First-principles data

According to hybrid DFT (HSE06), monoclinic Zn2Sb2O7 (C2/c, #15) has a calculated Eg (direct) of 3.47 eV and a calculated Eg (with SOC) of 3.40 eV. At the r2SCAN+rVV10 level, orthorhombic Cd2ZnS3 (Cmc2_1, #36) shows an incompressibility of 68 GPa. According to DFT (r2SCAN), cubic Sr6GeO8 (Fm-3m, #225) has a magnetic moment per atom of 0.00 μB per atom. According to DFT (r2SCAN), BiCo2O6 (P-31m) has a density ρ of 7.43 g cm⁻³, an E_compound − E_competing phases of 15 meV per atom, an E_coh of 4.30 eV atom⁻¹ and a density of states at the Fermi level of 0.56 per eV per atom. According to r2SCANh, Hg2SnSiP4 (I-4) has a magnetic moment per atom of 0.00 μB per atom. According to an optimally tuned hybrid (PBE-based, with a spin-orbit correction), CuHg2AlS4 (I-4) has a calculated optimally tuned hybrid-functional separation between the lowest direct gap and the fundamental gap of 0.00 eV. According to DFT (r2SCAN), a neutral tellurium vacancy in tetragonal Tl2HgSiTe4 (I-42m, #121) (Te-rich) has an energy of formation of 1.62 eV. At the r2SCAN+rVV10 level, a (11-1) slab of monoclinic Sc2Ge2O7 (P2_1/m, #11) shows a surface energy γ of 1.19 J/m2.